DFT-PBEsol gives the (001) surface of V4AgS8 (I-4m2) (9.6 Å film) a density of states within about 0.2 eV of the Fermi level of 0.569 states/eV per atom, a spin polarisation near the Fermi level of -15.26 % and a largest spin moment on one atom of 0.539 μB.
HSE12s gives a (100) film of Cu2CeSi2 (t ≈ 8 Å, outermost Ce atoms replaced with Y) a density of states within about 0.2 eV of the Fermi level of 0.446 states/eV per atom.
SG4 predicts that the (10-10) surface of Pd6AlSn2 (P-62m) (18.2 Å film) has a density of states within about 0.2 eV of the Fermi level of 0.333 states/eV per atom.
r2SCAN+SOC predicts that the (100) surface of TiTa2Ge2 (P4/mbm) (10.1 Å film) has a density of states within about 0.2 eV of the Fermi level of 0.708 states/eV per atom.
optPBE-vdW gives a Pd2Pt4V(110) slab (C2/m) (thickness t = 10.5 Å) a density of states within about 0.2 eV of the Fermi level of 0.904 states/eV per atom.
vdW-DF3-opt1 gives the (110) surface of Ta2Nb2Ru (I4/mmm) (6.8 Å film) a density of states within about 0.2 eV of the Fermi level of 0.942 states/eV per atom.
r2SCAN+SOC predicts that a NdSbTe(001) slab (P4/nmm) (thickness t = 9.2 Å) (remark: doubtful: the cells may be in different spin or electronic states, so their differences needn't come from the stated change) has a density of states within about 0.2 eV of the Fermi level of 0.170 states/eV per atom, a largest spin moment on one atom of 2.804 μB and a largest orbital moment on one atom, in size of 0.595 μB.
WC predicts that GaAuSc (P6_3/mmc) has a density of states within about 0.2 eV of the Fermi level of 0.641 states/eV per atom.
hybrid DFT (HSE06) gives AlNiTi2 (I4/mmm) a density of states within about 0.2 eV of the Fermi level of 0.652 states/eV per atom.
r2SCAN+SOC predicts that an InTi4SiC2(11-20) slab (P-6m2) (thickness t = 4.6 Å) has a density of states within about 0.2 eV of the Fermi level of 0.544 states/eV per atom.
BEEF-vdW predicts that a Ti3C2O(010) slab (C2/m) (thickness t = 9.1 Å) has a density of states within about 0.2 eV of the Fermi level of 0.499 states/eV per atom.
DFT (r2SCAN) predicts that a TcRb2Br2I4(001) slab (C2/m) (thickness t = 12.6 Å) has a density of states within about 0.2 eV of the Fermi level of 1.375 states/eV per atom.
r2SCAN+SOC predicts that the (001) surface of TiTa5W6 (Immm) (6.8 Å film) has a density of states within about 0.2 eV of the Fermi level of 1.007 states/eV per atom.
HSEsol predicts that a hcp Ru(10-11) slab (P6_3/mmc) (thickness t = 4.1 Å) has a density of states within about 0.2 eV of the Fermi level of 0.858 states/eV per atom.
hybrid DFT (HSE06) gives an AlAu6Pd2(100) slab (C2/m) (thickness t = 14.1 Å) a density of states within about 0.2 eV of the Fermi level of 0.278 states/eV per atom.
DFT (LDA) gives a PdPt2(110) slab (I4/mmm) (thickness t = 7.8 Å) a density of states within about 0.2 eV of the Fermi level of 1.852 states/eV per atom.
DFT-PBEsol predicts that a MoW2Ge3Si3(110) slab (I4mm) (thickness t = 9.2 Å) has a density of states within about 0.2 eV of the Fermi level of 0.531 states/eV per atom.
DFT (r2SCAN) gives a (110) film of InZnY2 (t ≈ 8 Å, outermost In atoms replaced with Al) a density of states within about 0.2 eV of the Fermi level of 0.802 states/eV per atom.
DFT-PBEsol gives an InSc2Mg(110) slab (Pmmm) (thickness t = 7.7 Å) a density of states within about 0.2 eV of the Fermi level of 1.352 states/eV per atom.
DFT-PBEsol gives the (10-10) surface of Sc3As2S (P-3m1) (9.8 Å film) a density of states within about 0.2 eV of the Fermi level of 0.789 states/eV per atom.
DFT (r2SCAN) predicts that Zn2IrSr (P6_3/mmc) has a density of states within about 0.2 eV of the Fermi level of 0.529 states/eV per atom.
DFT-PBEsol gives a Hf5C4N(100) slab (C2/m) (thickness t = 9.4 Å) a density of states within about 0.2 eV of the Fermi level of 0.452 states/eV per atom.
r2SCAN+rVV10+SOC gives the (10-10) surface of Ti3MoAl2 (P-3m1) (15.4 Å film) a density of states within about 0.2 eV of the Fermi level of 0.586 states/eV per atom.
DFT-PBEsol gives a PdCo4(11-20) slab (R-3m) (thickness t = 6.3 Å) a density of states within about 0.2 eV of the Fermi level of 1.102 states/eV per atom, a spin polarisation near the Fermi level of -69.81 % and a largest spin moment on one atom of 1.946 μB.
DFT (r2SCAN) gives the (101) surface of Zr2TiGa2 (P4/mbm) (6.6 Å film) (remark: doubtful) a density of states within about 0.2 eV of the Fermi level of 0.743 states/eV per atom, a spin polarisation near the Fermi level of -0.86 % and a largest spin moment on one atom of 1.409 μB.
hybrid DFT (HSE06) predicts that Ni2HfAs2 (P-3m1) has a density of states within about 0.2 eV of the Fermi level of 0.367 states/eV per atom.
DFT-PBEsol gives a Ni3W(0001) slab (P6_3/mmc) (thickness t = 4.2 Å) a density of states within about 0.2 eV of the Fermi level of 0.742 states/eV per atom.
hybrid DFT (HSE06) predicts that a (10-10) film of CoSn (about 10 Å thick, with Pb for the outermost Sn) (remark: doubtful: the result may owe much to the strain of another method's geometry) has a density of states within about 0.2 eV of the Fermi level of 0.272 states/eV per atom.
DFT (r2SCAN) predicts that the (010) surface of Ti4TaRu (C2/m) (4.5 Å film) has a density of states within about 0.2 eV of the Fermi level of 1.473 states/eV per atom.
DFT-PBEsol predicts that the (100) surface of HfCoAs (Pnma) (9.6 Å film) has a density of states within about 0.2 eV of the Fermi level of 0.653 states/eV per atom.
r2SCAN+D4 gives Ga3InN3As (Cm) a density of states within about 0.2 eV of the Fermi level of 0.049 states/eV per atom.
WC predicts that MgYNiCu (F-43m) has a density of states within about 0.2 eV of the Fermi level of 0.680 states/eV per atom and a mean Fermi velocity of 5.317 10⁵ m/s.